Computed values

With DFT-PBEsol, we obtain for a neutral Mo antisite on the Ta site in Mo₂W₅Ta (I4/mmm) (32-atom supercell, referenced to the pure elements) a defect formation energy of 0.32 eV.
Calculations on tavorite-type FeLiSO₄F with HISS yield a theoretical HOMO-LUMO energy gap ΔEHL of 5.811 eV and a largest local spin magnetic moment μ_spin of 3.603 μB.
With DFT (LDA), we obtain for Ru-site Ca in layered perovskite RuSr₂O₄ (I4/mmm) (on 1 of 5 sublattice sites) (remark: doubtful: the average over energy may be far from the value at the Fermi level itself, and can even change the other way) a density of states within about 0.4 eV of the Fermi energy of 0.457 states/eV per atom.
With DFT-PBEsol, we obtain for a thin (110)-oriented layer of Zn₂CuRu (approximately 8 Å thick, with Ni on the outermost Cu sites) a density of states within about 0.2 eV of the Fermi energy of 0.988 states/eV per atom.
With SG4, we obtain for Rh₂IrHf (P4/mmm) a density of states within about 0.4 eV of the Fermi energy of 0.868 states/eV per atom.
With DFT-HSE06, we obtain for the (101) Ru₃MoSi₂ surface (P4/mmm) (d_slab = 11.0 Å) a density of states within about 0.2 eV of the Fermi energy of 0.414 states/eV per atom.
With AM05, we obtain for the (100) CuAu₂Ca₂ surface (Immm) (d_slab = 6.3 Å) (remark: doubtful) a density of states within about 0.2 eV of the Fermi energy of 0.547 states/eV per atom.
Calculations on InGaSbBi (I2₁2₁2₁) with v2-sregTM yield a theoretical energy band gap of 0.00 eV.